Computed values

We ran DFT (LDA) on HfZrTi₆Mn₄ (space group #139) (remark: doubtful: it includes the strain energy of another functional's geometry) and found that its formation energy is -0.16 eV atom⁻¹.
We ran EAM (force field) on MgPdAu₆ (space group #69) and found that its shear modulus (VRH average) is 26.60 GPa, its VRH Young's modulus is 75.32 GPa, its VRH Poisson's ratio is 0.416, its longitudinal wave speed cL in a polycrystal is 3.393 km s⁻¹, its aggregate shear-wave velocity VS is 1.289 km s⁻¹ and its Debye characteristic temperature from elastic data is 169.2 K.
When Sc₂Mn₃Zn₂Cd₂ (space group #42) is calculated with DFT-r2SCAN, the atomic volume is 15.6 Å³/atom.
We ran MACE-MPA-0 (machine-learned potential) on Y₄SiGeS₂ (space group #119) and found that its formation energy is -1.48 eV atom⁻¹.
We ran PBEsol+D3(BJ) on Se substituting for O (site 1 of 3) in BiBO3 (space group P21/c) (1 in 24) (remark: doubtful: it includes the strain energy of another functional's geometry) and found that its substitution energy E_sub is 4.57 eV.
When the (11-20) surface of In4PAs3 (space group R-3m) (5.9 Å film) is calculated with DFT (LDA), the work function is 4.78 eV.
We ran DFT-PBEsol on ordered Cd₀.₅Zn₀.₅S (space group #122) and found that its atomic volume is 21.8 Å³/atom.
We ran mBEEF on the (112̄0) face of BaSrRhGe (space group #160) (film thickness 8.6 Å) and found that its work function is 2.74 eV.
We ran r²SCAN+D3(BJ) on a neutral missing indium atom (site 2 of 4) in In₄GaP₂Sb₃ (space group #1) (30-atom supercell, referenced to the pure elements) (remark: doubtful) and found that its ΔEf is 3.52 eV.
We ran r²SCAN+SOC on the (100) face of BaAgSi (space group #71) (film thickness 8.9 Å) (remark: doubtful) and found that its DOS within ~0.2 eV of EF is 0.664 states/eV per atom.
When the (110) face of Fr₂Pd₃Te₄ (space group #69) (film thickness 8.9 Å) is calculated with DFT-r2SCAN, the work function is 3.44 eV.
When Ru₁₀CuRh₅Pt₄ (space group #6) (dopants close together) is calculated with HISS, the DOS within ~0.4 eV of EF is 0.824 states/eV per atom.